DFT results

r²SCAN+rVV10 run on PbCl3F4 in P-1 finished: mean Bader effective charge Q_B of Pb = 2.48 e, mean Bader effective charge Q_B of Cl = 0.03 e, mean Bader effective charge Q_B of F = -0.64 e
DFT-r2SCAN run on VNi15Sn4 in P4/mmm finished: mean Bader effective charge Q_B of V = 1.16 e, mean Bader effective charge Q_B of Ni = -0.23 e, mean Bader effective charge Q_B of Sn = 0.57 e
r²SCAN+rVV10 run on CsCeCoSe3 in Cmcm finished: mean Bader effective charge Q_B of Cs = 0.81 e, mean Bader effective charge Q_B of Ce = 1.80 e, mean Bader effective charge Q_B of Co = 0.67 e, mean Bader effective charge Q_B of Se = -1.09 e
r²SCAN+rVV10 run on Ba2HfS4 in I4/mmm finished: mean Bader effective charge Q_B of Ba = 1.52 e, mean Bader effective charge Q_B of Hf = 2.24 e, mean Bader effective charge Q_B of S = -1.32 e